Simulation summary

formula  symmetry  case  method  result
SnSi4Ge5  R3m  (0001) in-plane biaxial strain of -2%  MACE-MPA-0 (machine-learned potential)  energy relative to the unstrained cell 8.156 meV/atom; mean in-plane stress, positive in tension -2.905 GPa
Cd2STe  P3m1  -0.5% [11-20] uniaxial strain  PET-OMAD-S+D3(BJ) (machine-learned potential)  energy relative to the unstrained cell 0.084 meV/atom; uniaxial stress, positive in tension -0.198 GPa
O1-NiO2  P-3m1  +1.5% biaxial strain in the (0001) plane  PET-OMAD-S+D3(BJ) (machine-learned potential)  energy relative to the unstrained cell 5.118 meV/atom; mean in-plane stress, positive in tension 5.759 GPa
Ti2Pt2SiGe  P-4m2  -1.2% [100] uniaxial strain  r2SCAN  energy relative to the unstrained cell 1.549 meV/atom; uniaxial stress, positive in tension -2.373 GPa